Q: What does vdW-DF-cx give for the (11-20) surface of CuInSn in R-3m (8.9 Å film) (remark: doubtful: it includes the strain energy of another functional's geometry)?
A: The E_surf is 0.82 J/m².

Task: estimate the HSE06 hybrid DFT result for the (11-20) surface of ZrTiNb2N4 in P3m1 (7.5 Å film) (remark: doubtful: it includes the strain energy of another functional's geometry).
Answer: E_surf 2.62 J/m²

Q: What does DFT (PBEsol) give for the (010) surface of HfTi7N4 in Imm2 (3.5 Å film)?
A: The E_surf is 2.51 J/m².

Q: What does r2SCAN meta-GGA give for a (100)-oriented surface of Al1 Mg2 Na1 S4 in I4̄2m (6.0 Å thick film)?
A: The E_surf is 0.77 J/m².

Q: What does HISS give for a (110)-oriented surface of La2 O1 in P4/mmm (12.8 Å thick film) (remark: doubtful: it includes the strain energy of another functional's geometry)?
A: The E_surf is 0.61 J/m².

Task: estimate the DFT (PBEsol) result for a (0001)-oriented surface of Co2 Ga2 Sn1 in P3̄m1 (9.7 Å thick film).
Answer: E_surf 1.58 J/m²

Task: estimate the BEEF-vdW result for a (110)-oriented surface of B1 H4 Na1 in P4₂/nmc (9.0 Å thick film).
Answer: E_surf 0.14 J/m²

Task: estimate the HSE06 hybrid DFT result for a (001)-oriented surface of Ba1 O3 Ti1 in C2/c (11.9 Å thick film).
Answer: E_surf 0.58 J/m²

Q: What does HSE06 hybrid DFT give for the (11-20) surface of ZnAlPS in R3m (13.4 Å film)?
A: The E_surf is 0.73 J/m².

Task: estimate the PBEsol+SOC result for a (0001)-oriented surface of Pt3 U1 in P6₃/mmc (7.4 Å thick film) (remark: doubtful).
Answer: E_surf 1.52 J/m²

Task: estimate the HISS+SOC result for a (010)-oriented surface of Cd2 Cs2 O1 Se2 in C2/m (8.7 Å thick film) (remark: doubtful: it includes the strain energy of another functional's geometry).
Answer: E_surf 0.37 J/m²

Q: What does r2SCAN+SOC give for a (100)-oriented surface of Ge1 La1 Ru2 Si1 in I4mm (4.2 Å thick film) (remark: doubtful: it includes the strain energy of another functional's geometry)?
A: The E_surf is 1.96 J/m².

Task: estimate the r2SCAN meta-GGA result for the (100) surface of Pd3Se in Cmcm (3.8 Å film).
Answer: E_surf 1.41 J/m²

Task: estimate the r2SCAN+SOC result for a (0001)-oriented surface of Ta3 W1 in R3̄m (5.6 Å thick film) (remark: doubtful: it includes the strain energy of another functional's geometry).
Answer: E_surf 3.19 J/m²

Q: What does SevenNet-0 (machine-learned potential) give for a (010)-oriented surface of Gd1 O4 Ta1 in P2/c (10.9 Å thick film)?
A: The E_surf is 0.62 J/m².

Q: What does r2SCAN+SOC give for a (112̄0)-oriented surface of Al1 H1 Rb1 Sb1 in R3m (17.5 Å thick film) (remark: doubtful: it includes the strain energy of another functional's geometry)?
A: The E_surf is 0.41 J/m².

Q: What does PET-MAD-S 1.6 (machine-learned potential) give for a (110)-oriented surface of rocksalt PbPo (11.6 Å thick film)?
A: The E_surf is 0.33 J/m².

Task: estimate the DFT-LDA result for the (100) surface of MgCdZn3Te5 in Imm2 (4.4 Å film).
Answer: E_surf 0.39 J/m²

Q: What does HSE06 hybrid DFT give for a (101̄0)-oriented surface of Au2 Ga2 Mg1 Sr1 in P3̄m1 (11.6 Å thick film) (remark: doubtful: it includes the strain energy of another functional's geometry)?
A: The E_surf is 1.10 J/m².

Q: What does r2SCAN+D3(BJ) give for a (100)-oriented surface of Cd5 O1 S4 in I4̄m2 (6.1 Å thick film) (remark: doubtful: the cells may differ in a second way, such as a distortion that only some of them made, so their differences needn't come from the stated change)?
A: The E_surf is 0.67 J/m².

Q: What does DFT (PBEsol) give for a (110)-oriented surface of Al3 Ni2 Ta1 in P4/mmm (6.1 Å thick film)?
A: The E_surf is 2.06 J/m².

Q: What does MACE-MPA-0 (machine-learned potential) give for the (110) surface of Ca3Ag2Zn in P4/mmm (10.2 Å film)?
A: The E_surf is 0.54 J/m².

Task: estimate the PET-MAD-S 1.6+D3(BJ) (machine-learned potential) result for a (110)-oriented surface of Ru1 Sn1 in Pm3̄m (13.6 Å thick film).
Answer: E_surf 1.60 J/m²

Q: What does EAM (force field) give for a (100)-oriented surface of Au13 Cu2 in P1̄ (9.9 Å thick film)?
A: The E_surf is 1.52 J/m².